Simulation summary

At the rSCAN level, trigonal Cd₂ZnS₃ (space group P3m1) (remark: doubtful: it includes the strain energy of another functional's geometry) shows a formation energy of -0.8 eV per atom.
According to rSCAN, a 2D sheet of CrPI (two layers, parallel, P over a hollow) has a density of states within about 0.2 eV of the Fermi level of 0.494 states/eV per atom, a spin polarisation near the Fermi level of 99.88 % and a largest spin moment on one atom of 2.633 μB.